First-principles data

According to r²SCAN+rVV10, a surface Al atom (bonded to 5 O; 1.5 Å below the adsorbate-free surface's top heavy atom; one of 2 alike) beside the adsorbed product of the step HfCl3* → HfCl2* + Cl* (earlier: HfCl4 dissociates at its bond to Cl) on bare (0001) surface of α-Al2O3 (coverage 0.73 per nm²) (remark: the product may have lower forms) has a shortest Al–O bond length of 1.78 angstrom and a largest bonded Al–O distance of 1.90 angstrom.